- Ir4InSb12 (Im-3): DFT (r2SCAN) nearest neighbours (Ir–Sb) 2.65 Å, nearest neighbours (In–Sb) 3.49 Å
- Bi2VO5 (Ama2): r2SCAN+U nearest neighbours (V–O) 1.63 Å, nearest neighbours (Bi–O) 2.17 Å
- HfRhAl (Pnma): DFT (r2SCAN) nearest neighbours (Rh–Al) 2.52 Å, nearest neighbours (Hf–Rh) 2.59 Å
- Mg2SbN (R-3m): DFT (r2SCAN) nearest neighbours (Mg–N) 2.13 Å, nearest neighbours (Mg–Sb) 3.24 Å
- LaCuHf2N4 (Cmcm): DFT (r2SCAN) nearest neighbours (Cu–N) 1.96 Å, nearest neighbours (Hf–N) 2.12 Å, nearest neighbours (La–N) 2.42 Å
- ScFe2CoC (P4/mmm): DFT (r2SCAN) nearest neighbours (Co–C) 1.93 Å, nearest neighbours (Fe–C) 1.95 Å, nearest neighbours (Sc–Fe) 2.75 Å
- Na3PoF (Pm-3m): DFT (r2SCAN) nearest neighbours (Na–F) 2.37 Å, nearest neighbours (Na–Po) 3.36 Å
- WNi6Pt2 (P-1): DFT (r2SCAN) nearest neighbours (Ni–Ni) 2.45 Å, nearest neighbours (W–Ni) 2.47 Å, nearest neighbours (Ni–Pt) 2.54 Å
- LuGe2 (Cmcm): DFT (r2SCAN) nearest neighbours (Ge–Ge) 2.53 Å, nearest neighbours (Lu–Ge) 2.88 Å
- Tl2SnCl2F4 (C2/m): r2SCAN+rVV10 nearest neighbours (Sn–F) 1.98 Å, nearest neighbours (Sn–Cl) 2.43 Å, nearest neighbours (Tl–F) 2.87 Å
- SrTiGe2O7 (C2): DFT (r2SCAN) nearest neighbours (Ge–O) 1.72 Å, nearest neighbours (Ti–O) 1.90 Å, nearest neighbours (Sr–O) 2.39 Å
- YPtZn (P-62m): DFT (r2SCAN) nearest neighbours (Pt–Zn) 2.64 Å, nearest neighbours (Y–Pt) 2.93 Å
- Ni2SnS3 (P-3m1): DFT (r2SCAN) nearest neighbours (Ni–S) 2.23 Å, nearest neighbours (Sn–S) 2.73 Å
- KCuF5 (Imma): DFT (r2SCAN) nearest neighbours (Cu–F) 1.76 Å, nearest neighbours (K–F) 2.73 Å
- MgMnV(PO4)2F2 (P1): r2SCAN+U nearest neighbours (P–O) 1.49 Å, nearest neighbours (V–O) 1.78 Å, nearest neighbours (V–F) 1.85 Å, nearest neighbours (Mg–F) 1.94 Å, nearest neighbours (Mn–O) 2.00 Å
- LaNiGa6 (P4/mmm): DFT (r2SCAN) nearest neighbours (Ga–Ga) 2.42 Å, nearest neighbours (Ni–Ga) 2.49 Å, nearest neighbours (La–Ga) 3.25 Å